1. TiAl3-type TaPd3, Pb-for-Ta substitution, 1 in 9: SOGGA11 electronic density of states near the Fermi level (within about 0.4 eV) 0.397 states/eV per atom
2. CaY2Cu(110) slab (space group P4/mmm, #123), 12.4 Å film: HSEsol+SOC (remark: doubtful: it includes the strain energy of another functional's geometry) γ_surf 0.85 J m⁻²
3. Mg2GeSiO6(010) slab (space group P2_1/c, #14), 5.0 Å film: r2SCAN+rVV10 γ_surf 1.55 J m⁻²
4. BaPtS6 (space group P-1, #2), neutral S-site vacancy (next to 1 Pt and 1 S), 24-atom cell: r²SCAN average outward movement of the atoms coordinating the defect site -0.383 Å, largest host-atom relaxation distance 0.578 Å
5. VCo3(311) slab (space group Pm-3m, #221), 4.2 Å film: GGA-PBEsol (remark: doubtful: the cells may differ in a second way, such as a distortion that only some of them made, so their differences needn't come from the stated change) work function φ 4.65 eV
6. Sc5GeTe5(100) slab (space group C2/m, #12), 18.1 Å film: HISS work function φ 3.80 eV
7. Zr3Se2Te4 (space group P-3m1, #164), neutral Zr-site vacancy (next to 6 Se), 36-atom cell, from the pure elements: SG4 (remark: doubtful: it includes the strain energy of another functional's geometry) E_f 6.78 eV
8. thulium trihydride(0001) slab (space group P6_3/mmc, #194), 12.8 Å film: HSE magnetic moment 0.50 Bohr magnetons per atom
9. TiSnTaSe6 (space group P3m1, #156), Pb-for-Sn substitution, 1 in 4: rVV10 energy of substitution 1.09 eV
10. Fe2Au4Pd3 (space group C2/m, #12): r²SCAN cell volume per atom 15.6 A^3/atom
11. Nb4N5(100) slab (space group I4/m, #87), 3.4 Å film: GGA-PBEsol γ_surf 1.97 J m⁻²
12. Mn2Ga2Si, (0001)-cut slab, about 10 Å thick (on the ordered crystal's own axes), with Pb for the outermost Ga: HSEsol electronic density of states near the Fermi level (within about 0.2 eV) 0.335 states/eV per atom, spin polarization ratio near the Fermi energy -28.44 %, largest on-site spin moment 3.607 μB
13. Cs2SrSn2S4 (space group C2/m, #12), Tl-for-Sn substitution, 1 in 6: DFT-LDA (remark: doubtful: it includes the strain energy of another functional's geometry) energy of substitution 0.61 eV
14. ScInGa2O6 (space group Cm, #8): HSE unit-cell edge length a 12.74 Å, unit-cell parameter b 3.195 Å, unit cell dimension c 6.062 Å
15. LaY2In9 (space group P4/mmm), Zr substituting for Y, 1 in 4: r²SCAN electronic density of states near the Fermi level (within about 0.4 eV) 0.415 states/eV per atom
16. Nb3W3Mo2 (space group Immm, #71), neutral antisite Nb on the W sublattice (next to 4 Mo, 2 Nb and 2 W), 32-atom cell, from the pure elements: GGA-PBEsol E_f 0.00 eV
17. Fe2AlSi (space group P4/mmm, #123): optB86b-vdW electronic density of states near the Fermi level (within about 0.2 eV) 0.875 states/eV per atom, Fermi velocity averaged over the Fermi surface 2.801 10⁵ m/s
18. ScV2B6 (space group P6/mmm), Nb substituting for V, 1 in 12: r²SCAN energy of substitution -0.15 eV
19. TaPtSSe3 (space group P3m1, #156): OFR2 electronic density of states near the Fermi level (within about 0.4 eV) 0.326 states/eV per atom
20. CaO2 (space group C2/c), Sr substituting for Ca, 1 in 18: DFT-LDA theoretical widest gap in the density of states around E_F 2.827 eV, theoretical energy separation between the highest filled and lowest empty states 2.827 eV
21. MoO3-II (space group P21/m), Bi substituting for Mo, 25% Bi: rVV10 net magnetic moment of the simulation cell (spin only) 1 μB
22. Ta2AlC MAX phase(10-10) slab (space group P6_3/mmc, #194), 8.0 Å film: r²SCAN work function φ 4.28 eV
23. Ti2GeN(11-20) slab (space group R-3m, #166), 6.0 Å film: PET-OMat-S (machine-learned potential) γ_surf 1.76 J m⁻²
24. Mn3Co (space group I4/mmm, #139): MEAM (force field) shear modulus (VRH average) 46.37 GPa, modulus of elasticity (Hill average) 126.5 GPa, C11 190.9 GPa, C12 138.9 GPa, C13 135.9 GPa, C33 193.4 GPa
25. β1-Cu3Al (space group Fm-3m, #225), Ru-for-Cu substitution (next to 4 Al and 4 Cu), 1 in 24: r²SCAN (remark: doubtful) energy of substitution -0.23 eV
26. HfRuGa (space group P-62m): r²SCAN unit-cell edge length a 7.034 Å, unit cell dimension c 3.367 Å, density ρ 12.06 g/cm³, average nearest-neighbor distance 2.599 Å, shortest interatomic distance 2.483 Å
27. ScZnCrO4 (space group Imma): DD-r2SCANH theoretical widest gap in the density of states around E_F 5.040 eV, theoretical energy separation between the highest filled and lowest empty states 5.040 eV, largest on-site spin moment 2.589 μB
28. Cs2PdNiH6 (space group P-3m1, #164): HSE theoretical bandgap energy 0.70 eV
29. FrMnBr3 (space group P6_3/mmc, #194), Cl-for-Br substitution, 1 in 18: r²SCAN (remark: not the ground state) net magnetic moment of the simulation cell (spin only) 30 μB, largest on-site spin moment 4.601 μB
30. CsFeMo2O8 (space group P-3, #147), neutral antisite Fe on the Mo sublattice, 36-atom cell: r²SCAN (remark: not the ground state) average outward movement of the atoms coordinating the defect site -0.116 Å, largest host-atom relaxation distance 0.220 Å
31. Cu3AsS4 (space group P-43m, #215), Ir-for-Cu substitution, 1 in 12: HSE12 electronic density of states near the Fermi level (within about 0.4 eV) 0.133 states/eV per atom
32. Ti3B4(010) slab (space group Immm, #71), 4.8 Å film: MS-B86bl (remark: doubtful: it includes the strain energy of another functional's geometry) γ_surf 3.66 J m⁻²